Simulation summary

- Ga3Al2As5 (Imm2): PBE+D3+SOC hole mass (harmonic mean over directions) 0.146 m_e
- WSSe, sheet, uniaxial strain of +3% in the sheet plane, transverse to the shortest primitive vector: GLLB-SC hole mass (harmonic mean over directions) 0.405 m_e
- monoclinic BaSrHfTiO₆ (Cm), uniaxially strained by -2% along [001]: r2SCAN (remark: doubtful) hole mass (harmonic mean over directions) 1.240 m_e
- tetragonal SrCaTi₂O₆ (I4̄2m), biaxial ε_∥ = -2.4%, (001) plane: r2SCAN+D3(BJ)-ATM hole mass (harmonic mean over directions) 1.032 m_e, energy relative to the unstrained cell 14.29 meV/atom, mean in-plane stress, positive in tension -8.572 GPa
- tetragonal PbTiO3 (P4mm), -1.5% uniaxial strain along [001]: GLLB-SC hole mass (harmonic mean over directions) 0.541 m_e
- rhombohedral La₂GeI₂ (R3̄m): rev-vdW-DF2 (remark: doubtful) hole mass (harmonic mean over directions) 0.420 m_e
- Ge₄SSeTe₂, sheet: r2SCAN hole mass (harmonic mean over directions) 0.353 m_e
- Ba2ZnN2 (I4/mmm), -1% biaxial strain in the (100) plane: r2SCAN (remark: doubtful) hole mass (harmonic mean over directions) 0.693 m_e